DFT results

## GaSi₃Sn₄Bi₄ (Cm, #8)
DFT (r2SCAN) results
E_f: 0.39 eV/atom

## HfPt₂S₃Se₃ (P3m1, #156), bromine atom occupying a sulfur lattice site (site 1 of 3), on 1 of 12 sublattice sites
rVV10 results
remark: doubtful
total spin moment per cell: 1 μB
largest local magnetic moment (spin contribution): 0.159 μB